First-principles data

With r2SCAN+D3(BJ), we obtain for gold monochloride in P42/ncm, No. 138 (remark: doubtful) an average nearest-neighbor distance ⟨dNN⟩ of 2.327 Å and a Cl-site bond length averaged over the 2 nearest neighbours of 2.327 Å. With PBE, we obtain for Al4NP3 in R3m (on the lattice of Ga4NP3) an average nearest-neighbor distance ⟨dNN⟩ of 2.215 Å and a mean first-shell distance at the Al site of 2.286 Å. With PBE, we obtain for TaVO4 in Cmmm, No. 65 (+2.4% axial strain along [001] at fixed cross-section) an average nearest-neighbor distance ⟨dNN⟩ of 2.014 Å, a shortest bond length from V to its first coordination sphere of 2.032 Å and a maximum distance from V to its first-shell neighbors of 2.072 Å. With PBE, we obtain for AlNi6Ru in P4/mmm, No. 123 (+1.6% axial strain along [110] at fixed cross-section) an average nearest-neighbor distance ⟨dNN⟩ of 2.542 Å, a shortest bond length from Ni to its first coordination sphere of 2.541 Å and a maximum distance from Ni to its first-shell neighbors of 2.569 Å. With PBE, we obtain for HfGe3O8 in Cmmm (on the lattice of HfTi3O8) an average nearest-neighbor distance ⟨dNN⟩ of 1.959 Å and a Ge-site bond length averaged over the 6 nearest neighbours of 1.977 Å. Calculations on an isolated sheet of In2TeSe (both in-plane lattice constants changed by -2%) with PBE yield an average nearest-neighbor distance ⟨dNN⟩ of 2.762 Å, a thickness t measured between outermost atomic centres of 5.565 Å, a shortest bond length from Te to its first coordination sphere of 2.831 Å and a maximum distance from Te to its first-shell neighbors of 2.831 Å. Calculations on Al2PtRh in P4/mmm, No. 123 ((001)-plane biaxial strain: -2.25%, cell clamped out of plane) with PBEsol yield an average nearest-neighbor distance ⟨dNN⟩ of 2.564 Å, a shortest bond length from Pt to its first coordination sphere of 2.597 Å and a maximum distance from Pt to its first-shell neighbors of 3.020 Å. Calculations on Sn2CuAu in Pmma, No. 51 (+3% axial strain along [010] at fixed cross-section) with PBE yield an average nearest-neighbor distance ⟨dNN⟩ of 2.744 Å, a shortest bond length from Au to its first coordination sphere of 2.723 Å and a maximum distance from Au to its first-shell neighbors of 2.979 Å. With PBE, we obtain for tetragonal lead titanium oxide (fixed BaTiO3 cell) an average nearest-neighbor distance ⟨dNN⟩ of 2.020 Å and a Pb-site bond length averaged over the 12 nearest neighbours of 2.918 Å. With PBEsol, we obtain for PbAlCr4C2 in P-6m2, No. 187 (fixed Cr4AlGeC2 cell) an average nearest-neighbor distance ⟨dNN⟩ of 2.105 Å and a Pb-site bond length averaged over the 12 nearest neighbours of 2.801 Å. With PBE, we obtain for Ni2Pd4Fe3Si3 in P-3m1, No. 164 (fixed Fe3Co4Ni2Si3 cell) an average nearest-neighbor distance ⟨dNN⟩ of 2.330 Å and a mean first-shell distance at the Pd site of 2.558 Å. With PBE+D3(BJ), we obtain for cadmium(II) selenide in P3221, No. 154 (remark: doubtful) an average nearest-neighbor distance ⟨dNN⟩ of 2.639 Å, a c-axis length of 9.843 Å and a Cd-site bond length averaged over the 2 nearest neighbours of 2.639 Å. With r2SCAN, we obtain for an isolated sheet of tungsten disulphide (fixed WSe2 cell) an average nearest-neighbor distance ⟨dNN⟩ of 2.442 Å, a thickness t measured between outermost atomic centres of 3.035 Å and a S-site bond length averaged over the 3 nearest neighbours of 2.442 Å. Calculations on Pd2CoTi3Ge3 in Amm2, No. 38 (+2% axial strain along [001] at fixed cross-section) with PBE yield an average nearest-neighbor distance ⟨dNN⟩ of 2.512 Å, a shortest bond length from Ti to its first coordination sphere of 2.648 Å and a maximum distance from Ti to its first-shell neighbors of 3.054 Å. Calculations on chalcopyrite AGS ((001)-plane biaxial strain: +2%, cell clamped out of plane) with PBE yield an average nearest-neighbor distance ⟨dNN⟩ of 2.408 Å, a shortest bond length from Ag to its first coordination sphere of 2.610 Å and a maximum distance from Ag to its first-shell neighbors of 2.610 Å. Calculations on hcp cadmium metal ((0001)-plane biaxial strain: -4.5%, cell clamped out of plane) with PBEsol yield an average nearest-neighbor distance ⟨dNN⟩ of 2.795 Å, a shortest bond length from Cd to its first coordination sphere of 2.795 Å and a maximum distance from Cd to its first-shell neighbors of 3.244 Å.